DFT results

| Compound | Space group | System | Theory | Remark | Resonant phonon-scattering frequency [THz] |
|---|---|---|---|---|---|
| zinc-blende indium monophosphide | - | Al_In, charge state q = 0 | PBEsol (partly with r²SCAN force constants) + T-matrix | not checked against measurements | 2.9 |
| diamond (carbon) | - | Li_C, q = +1, 2 unpaired spins, Li relaxed off-site | HSE06 (partly with r²SCAN force constants) + T-matrix | not checked against measurements; leaves out scattering by the defect's spin or reorientation; from a small supercell, whose images affect the defect strongly; rough, as a distortion around the defect is nearly unstable | 6.4 |
| diamond cubic elemental silicon | - | H_Si, q = +1, H displaced from the lattice site on relaxation, similar to a vacancy–interstitial complex | PBEsol (partly with r²SCAN force constants) + T-matrix | not checked against measurements; from a small supercell, whose images affect the defect strongly; rough, as an atom is too loosely held to be harmonic; sensitive to a small gap between the defect's levels | 1.2 |
| zinc-blende Ge0.5Si0.5 | - | Nb_Ge, ordered configuration, -1 charge state, 2 unpaired spins | PBEsol (partly with r²SCAN force constants) + T-matrix | not checked against measurements; leaves out scattering by the defect's spin or reorientation; from a small supercell, whose images affect the defect strongly; the real, disordered material conducts heat much less well | 2.1 |
| wurtzite aluminium nitride | P63mc | O_i, charge state q = 0 | PBEsol (partly with r²SCAN force constants) + T-matrix | not checked against measurements | 4.7 |
| c-boron monophosphide | - | Sb_B, defect charge +1, spin magnetic moment 1 μ_B | HSE06 (partly with r²SCAN force constants) + T-matrix | not checked against measurements; leaves out scattering by the defect's spin or reorientation; from a small supercell, whose images affect the defect strongly | 2.9 |
| 4H-carborundum | - | Hf_C, 4H polytype, hexagonal C site, charge state +2, Hf relaxed off-center, resembling a vacancy-interstitial pair | r²SCAN + T-matrix | not checked against measurements; the defect's scattering is probably a little low; a weak resonance can come from the cell's size | 3.4 |
| cubic boron nitride | - | Ni_i, q = +2, 2 unpaired spins | r²SCAN + T-matrix | not checked against measurements; the defect's scattering is probably a little low; a weak resonance can come from the cell's size; leaves out scattering by the defect's spin or reorientation; rough, as a distortion around the defect is nearly unstable | 4.9 |
| cubic aluminum monophosphide | - | C_P, net charge -1 e | PBEsol (partly with r²SCAN force constants) + T-matrix | not checked against measurements; the defect's scattering is probably a little low; a weak resonance can come from the cell's size | 6.1 |
| MgO | Fm-3m | Hf on Mg's site, charge +2 | HSE06 (partly with r²SCAN force constants) + T-matrix | not checked against measurements; the defect's scattering is probably a little low; a weak resonance can come from the cell's size | 3.7 |
| cubic indium monoarsenide | F-43m | Li_i, net charge +1 e | r²SCAN + T-matrix | not checked against measurements; the defect's scattering is probably a little low; a weak resonance can come from the cell's size; the host's gap nearly or wholly closes in this functional | 2.4 |
| β-trisilicon tetranitride | - | Li_i, net charge +1 e | HSE06 (partly with r²SCAN force constants) + T-matrix | not checked against measurements; the defect's scattering is probably a little low; a weak resonance can come from the cell's size; this method makes the pure crystal's conductivity far too high; rough, as an atom is too loosely held to be harmonic | 3.0 |